Simulation summary

DFT-PBEsol gives Zr4GaN2S (P-6m2) a ρ(300 K) of 31.3 μΩ cm.

DFT-PBEsol gives the hafnium titanium silicide HfTiSi (Ima2) a ρ(300 K) of 27.2 μΩ cm.

DFT-PBEsol gives V6Zn2C (Immm) (on the lattice of V6Al2C) (remark: doubtful) a ρ(300 K) of 69.9 μΩ cm.

DFT-PBEsol predicts that W3Ti intermetallic (Fm-3m) (in the unit cell of W3Mo) has a ρ(300 K) of 7.0 μΩ cm.